Computed values

Q: What does a dielectric-dependent hybrid + SOC give for β-AlIn0.5Ga0.5O3/β-Al0.25In0.25Ga1.5O3 on β-AlIn0.5Ga0.5O3(−201)?
A: The electron barrier from the first layer into the second is -0.262 eV, the calculated first layer's gap is 5.141 eV and the calculated second layer's gap is 4.935 eV.

Q: What does r2SCAN+rVV10 give for I-42d CdGeAs2(110) on P-4m2 AlInP2(100) [zincblende (110)], fit 3 (remark: this method missed its lab check)?
A: The valence offset (film less substrate) is 0.64 eV and the conduction offset (film less substrate) is -1.04 eV.

Q: What does r2SCAN with HSE06 band edges give for Nb$_3$In/SiGe(110) (remark: this method failed its lab check)?
A: The electron barrier is 0.61 eV and the hole barrier is 0.43 eV.

Q: What does dielectric-dependent PBE0 give for amorphous Mg0.7Hf0.3O1.3 on 4H-SiC (remark: a learned potential made the glass)?
A: The calculated insulator gap is 5.996 eV.